First-principles data

gaseous Mg(SiMe3)2, name: bis(trimethylsilyl)magnesium
functional: binary-encounter-Bethe (BEB) theory on Hartree-Fock orbitals with an ωB97M-V threshold
remark: not checked against measurements
electron-impact ionization rate coefficient (Maxwellian electrons, kT = 2 eV): 1.7e-15 m³/s
electron-impact ionization rate coefficient (Maxwellian electrons, kT = 3 eV): 9.7e-15 m³/s
electron-impact ionization rate coefficient (Maxwellian electrons, kT = 5 eV): 5e-14 m³/s
electron-impact ionization rate coefficient (Maxwellian electrons, kT = 10 eV): 2.3e-13 m³/s

gaseous CoOBr, name: bromooxocobalt
functional: binary-encounter-Bethe (BEB) theory on G0W0 levels//ωB97X-D3(BJ)
remark: not checked against measurements
electron-impact ionization rate coefficient (Maxwellian electrons, kT = 2 eV): 2.1e-16 m³/s
electron-impact ionization rate coefficient (Maxwellian electrons, kT = 3 eV): 1.8e-15 m³/s
electron-impact ionization rate coefficient (Maxwellian electrons, kT = 5 eV): 1.2e-14 m³/s
electron-impact ionization rate coefficient (Maxwellian electrons, kT = 10 eV): 6.2e-14 m³/s

gaseous Ta(NH2), name: amidotantalum
functional: binary-encounter-Bethe (BEB) theory on G0W0 levels//ωB97X-D3(BJ)
remark: not checked against measurements
electron-impact ionization rate coefficient (Maxwellian electrons, kT = 2 eV): 2.3e-15 m³/s
electron-impact ionization rate coefficient (Maxwellian electrons, kT = 3 eV): 9.8e-15 m³/s
electron-impact ionization rate coefficient (Maxwellian electrons, kT = 5 eV): 3.6e-14 m³/s
electron-impact ionization rate coefficient (Maxwellian electrons, kT = 10 eV): 1.2e-13 m³/s

gaseous As(NMe2)2, name: bis(dimethylamido)arsenic
functional: binary-encounter-Bethe (BEB) theory on G0W0 levels//ωB97X-D3(BJ)
remark: not checked against measurements
electron-impact ionization rate coefficient (Maxwellian electrons, kT = 2 eV): 1.3e-15 m³/s
electron-impact ionization rate coefficient (Maxwellian electrons, kT = 3 eV): 7.2e-15 m³/s
electron-impact ionization rate coefficient (Maxwellian electrons, kT = 5 eV): 3.7e-14 m³/s
electron-impact ionization rate coefficient (Maxwellian electrons, kT = 10 eV): 1.7e-13 m³/s

gaseous Rh(allyl)(CO)2, name: (allyl)dicarbonylrhodium
functional: binary-encounter-Bethe (BEB) theory on G0W0 levels//ωB97X-D3(BJ)
remark: not checked against measurements
electron-impact ionization rate coefficient (Maxwellian electrons, kT = 2 eV): 9e-16 m³/s
electron-impact ionization rate coefficient (Maxwellian electrons, kT = 3 eV): 5.7e-15 m³/s
electron-impact ionization rate coefficient (Maxwellian electrons, kT = 5 eV): 3.1e-14 m³/s
electron-impact ionization rate coefficient (Maxwellian electrons, kT = 10 eV): 1.5e-13 m³/s

gaseous PH2(hmds), name: (bis(trimethylsilyl)amino)phosphine
functional: binary-encounter-Bethe (BEB) theory on G0W0 levels//ωB97X-D3(BJ)
remark: not checked against measurements
electron-impact ionization rate coefficient (Maxwellian electrons, kT = 2 eV): 8.5e-16 m³/s
electron-impact ionization rate coefficient (Maxwellian electrons, kT = 3 eV): 7e-15 m³/s
electron-impact ionization rate coefficient (Maxwellian electrons, kT = 5 eV): 4.6e-14 m³/s
electron-impact ionization rate coefficient (Maxwellian electrons, kT = 10 eV): 2.4e-13 m³/s

gaseous Ga(OAc), name: (acetato)gallium
functional: binary-encounter-Bethe (BEB) theory on G0W0 levels//ωB97X-D3(BJ)
remark: not checked against measurements
electron-impact ionization rate coefficient (Maxwellian electrons, kT = 2 eV): 2.8e-16 m³/s
electron-impact ionization rate coefficient (Maxwellian electrons, kT = 3 eV): 2.1e-15 m³/s
electron-impact ionization rate coefficient (Maxwellian electrons, kT = 5 eV): 1.4e-14 m³/s
electron-impact ionization rate coefficient (Maxwellian electrons, kT = 10 eV): 7.2e-14 m³/s

gaseous Mo(C6H6), name: (benzene)molybdenum
functional: binary-encounter-Bethe (BEB) theory on Hartree-Fock orbitals with an ωB97M-V threshold
remark: not checked against measurements
electron-impact ionization rate coefficient (Maxwellian electrons, kT = 2 eV): 3.8e-15 m³/s

gaseous CoF2(NH2), name: amidodifluorocobalt
functional: binary-encounter-Bethe (BEB) theory on G0W0 levels//ωB97X-D3(BJ)
remark: not checked against measurements
electron-impact ionization rate coefficient (Maxwellian electrons, kT = 2 eV): 6.7e-17 m³/s
electron-impact ionization rate coefficient (Maxwellian electrons, kT = 3 eV): 7.6e-16 m³/s
electron-impact ionization rate coefficient (Maxwellian electrons, kT = 5 eV): 6.5e-15 m³/s
electron-impact ionization rate coefficient (Maxwellian electrons, kT = 10 eV): 4.2e-14 m³/s

gaseous Co(OMe)2, name: dimethoxocobalt
functional: binary-encounter-Bethe (BEB) theory on G0W0 levels//ωB97X-D3(BJ)
remark: not checked against measurements
electron-impact ionization rate coefficient (Maxwellian electrons, kT = 2 eV): 3.1e-16 m³/s
electron-impact ionization rate coefficient (Maxwellian electrons, kT = 3 eV): 2.5e-15 m³/s
electron-impact ionization rate coefficient (Maxwellian electrons, kT = 5 eV): 1.6e-14 m³/s
electron-impact ionization rate coefficient (Maxwellian electrons, kT = 10 eV): 8.6e-14 m³/s

gaseous FeBr(CO)4, name: bromotetracarbonyliron
functional: binary-encounter-Bethe (BEB) theory on Hartree-Fock orbitals with an ωB97M-V threshold
remark: not checked against measurements
electron-impact ionization rate coefficient (Maxwellian electrons, kT = 2 eV): 4.6e-16 m³/s
electron-impact ionization rate coefficient (Maxwellian electrons, kT = 3 eV): 3.2e-15 m³/s

gaseous PhNMe2, name: N,N-dimethylaniline
functional: binary-encounter-Bethe (BEB) theory on G0W0 levels//ωB97X-D3(BJ)
remark: not checked against measurements
electron-impact ionization rate coefficient (Maxwellian electrons, kT = 2 eV): 1.1e-15 m³/s
electron-impact ionization rate coefficient (Maxwellian electrons, kT = 3 eV): 6.5e-15 m³/s
electron-impact ionization rate coefficient (Maxwellian electrons, kT = 5 eV): 3.5e-14 m³/s
electron-impact ionization rate coefficient (Maxwellian electrons, kT = 10 eV): 1.7e-13 m³/s

gaseous AlMe2(nBu), name: butyldimethylaluminium
functional: binary-encounter-Bethe (BEB) theory on G0W0 levels//ωB97X-D3(BJ)
remark: not checked against measurements
electron-impact ionization rate coefficient (Maxwellian electrons, kT = 2 eV): 5.3e-16 m³/s
electron-impact ionization rate coefficient (Maxwellian electrons, kT = 3 eV): 4.5e-15 m³/s
electron-impact ionization rate coefficient (Maxwellian electrons, kT = 5 eV): 3e-14 m³/s
electron-impact ionization rate coefficient (Maxwellian electrons, kT = 10 eV): 1.6e-13 m³/s

gaseous Ti(NEt2)4, name: tetrakis(diethylamido)titanium
functional: binary-encounter-Bethe (BEB) theory on Hartree-Fock orbitals with an ωB97M-V threshold
remark: not checked against measurements
electron-impact ionization rate coefficient (Maxwellian electrons, kT = 2 eV): 1.9e-15 m³/s
electron-impact ionization rate coefficient (Maxwellian electrons, kT = 3 eV): 1.2e-14 m³/s
electron-impact ionization rate coefficient (Maxwellian electrons, kT = 5 eV): 7.1e-14 m³/s
electron-impact ionization rate coefficient (Maxwellian electrons, kT = 10 eV): 3.7e-13 m³/s

gaseous SiFClBrI, name: bromochlorofluoroiodosilane
functional: binary-encounter-Bethe (BEB) theory on G0W0 levels//ωB97X-D3(BJ)
remark: not checked against measurements
electron-impact ionization rate coefficient (Maxwellian electrons, kT = 2 eV): 4e-16 m³/s
electron-impact ionization rate coefficient (Maxwellian electrons, kT = 3 eV): 3.5e-15 m³/s
electron-impact ionization rate coefficient (Maxwellian electrons, kT = 5 eV): 2.3e-14 m³/s
electron-impact ionization rate coefficient (Maxwellian electrons, kT = 10 eV): 1.2e-13 m³/s

gaseous PMe2(SiMe3), name: dimethyl(trimethylsilyl)phosphine
functional: binary-encounter-Bethe (BEB) theory on Hartree-Fock orbitals with an ωB97M-V threshold
remark: not checked against measurements
electron-impact ionization rate coefficient (Maxwellian electrons, kT = 2 eV): 8.3e-16 m³/s
electron-impact ionization rate coefficient (Maxwellian electrons, kT = 3 eV): 5.4e-15 m³/s
electron-impact ionization rate coefficient (Maxwellian electrons, kT = 5 eV): 3.2e-14 m³/s
electron-impact ionization rate coefficient (Maxwellian electrons, kT = 10 eV): 1.6e-13 m³/s

gaseous Co2(CO)8, name: dicobalt octacarbonyl
functional: binary-encounter-Bethe (BEB) theory on G0W0 levels//ωB97X-D3(BJ)
remark: not checked against measurements
electron-impact ionization rate coefficient (Maxwellian electrons, kT = 2 eV): 8.2e-16 m³/s
electron-impact ionization rate coefficient (Maxwellian electrons, kT = 3 eV): 5.3e-15 m³/s
electron-impact ionization rate coefficient (Maxwellian electrons, kT = 5 eV): 3.2e-14 m³/s
electron-impact ionization rate coefficient (Maxwellian electrons, kT = 10 eV): 1.7e-13 m³/s

gaseous AlCl2(OPh), name: dichloro(phenoxo)aluminium
functional: binary-encounter-Bethe (BEB) theory on G0W0 levels//ωB97X-D3(BJ)
remark: not checked against measurements
electron-impact ionization rate coefficient (Maxwellian electrons, kT = 2 eV): 6.4e-16 m³/s
electron-impact ionization rate coefficient (Maxwellian electrons, kT = 3 eV): 5e-15 m³/s
electron-impact ionization rate coefficient (Maxwellian electrons, kT = 5 eV): 3.2e-14 m³/s
electron-impact ionization rate coefficient (Maxwellian electrons, kT = 10 eV): 1.7e-13 m³/s

gaseous BF3(NCMe), name: (acetonitrile)trifluoroboron
functional: binary-encounter-Bethe (BEB) theory on G0W0 levels//ωB97X-D3(BJ)
remark: not checked against measurements
electron-impact ionization rate coefficient (Maxwellian electrons, kT = 2 eV): 3.7e-17 m³/s
electron-impact ionization rate coefficient (Maxwellian electrons, kT = 3 eV): 5.9e-16 m³/s
electron-impact ionization rate coefficient (Maxwellian electrons, kT = 5 eV): 6.5e-15 m³/s
electron-impact ionization rate coefficient (Maxwellian electrons, kT = 10 eV): 4.9e-14 m³/s

gaseous Mg(OH)2, name: dihydroxomagnesium
functional: binary-encounter-Bethe (BEB) theory on G0W0 levels//ωB97X-D3(BJ)
remark: not checked against measurements
electron-impact ionization rate coefficient (Maxwellian electrons, kT = 2 eV): 1.7e-16 m³/s
electron-impact ionization rate coefficient (Maxwellian electrons, kT = 3 eV): 1.4e-15 m³/s
electron-impact ionization rate coefficient (Maxwellian electrons, kT = 5 eV): 9.4e-15 m³/s
electron-impact ionization rate coefficient (Maxwellian electrons, kT = 10 eV): 4.8e-14 m³/s

gaseous Pt(CO)3(CNMe), name: tricarbonyl(methyl isocyanide)platinum
functional: binary-encounter-Bethe (BEB) theory on G0W0 levels//ωB97X-D3(BJ)
remark: not checked against measurements
electron-impact ionization rate coefficient (Maxwellian electrons, kT = 2 eV): 9.6e-16 m³/s
electron-impact ionization rate coefficient (Maxwellian electrons, kT = 3 eV): 5.9e-15 m³/s
electron-impact ionization rate coefficient (Maxwellian electrons, kT = 5 eV): 3.2e-14 m³/s
electron-impact ionization rate coefficient (Maxwellian electrons, kT = 10 eV): 1.6e-13 m³/s